First-principles data

CsHO (Cmc21) (+3% biaxial strain in the (001) plane, other dimensions held) was studied in r2SCAN meta-GGA, where its mean distance to the nearest neighbour equals 1.668 Å, its shortest distance from H to its first shell of neighbours equals 0.969 Å and its longest distance from H to its first shell of neighbours equals 0.969 Å.
Within HSE06 hybrid DFT, Pb2RuBaO6 (R-3) is found to have an energy of formation of -1.26 eV/atom.
wurtzite GaAs (P63mc) was studied in DFT-LDA (remark: doubtful: it includes the strain energy of another functional's geometry), where its energy of formation equals -0.32 eV/atom. Experiment gives GaAs (F-43m) a formation enthalpy of -17.7 kcal/mol (298 K).
Within r2SCAN meta-GGA, AlGaAsSb (Pmm2) (-0.5% biaxial strain in the (001) plane) is found to have a lattice constant a of 4.164 Å, a lattice constant b of 4.169 Å, a lattice constant c of 5.942 Å, a density of 4.724 g/cm³, a mean distance to the nearest neighbour of 2.524 Å and a shortest distance from Ga to its first shell of neighbours of 2.504 Å.
Cd3MgS4 (P-43m) (-2.4% biaxial strain in the (001) plane, other dimensions held) was studied in r2SCAN meta-GGA, where its lowest optical phonon at the zone centre (negative if imaginary) equals 46.57 cm⁻¹.
AlCo2La2Si (P4mm) was studied in r2SCAN meta-GGA (remark: without LO-TO splitting), where its top optical phonon equals 358 cm-1.
Al2GaB2N5 (R3m) was studied in HSE06 hybrid DFT, where its theoretical smallest direct gap equals 5.029 eV.
Within MS2, GaCoNi2 (F-43m) is found to have a net moment of 0.60 μB/atom.
Within DFT (PBEsol), MnIrCaSi2 (I-4m2) is found to have a net moment of 0.48 μB/atom.
Within DFT (PBEsol), Al2ScN3 (P-6m2) (+0.75% uniaxial strain along [1-100]) is found to have a lowest optical phonon at the zone centre (negative if imaginary) of 155.9 cm⁻¹.
TiW4Ta3 (Pmm2) was studied in EAM (force field) (remark: without LO-TO splitting), where its top optical phonon equals 372 cm-1.
Within PET-OMat-S (machine-learned potential), Ta2GeC (P63/mmc) is found to have an energy of formation of -0.52 eV/atom.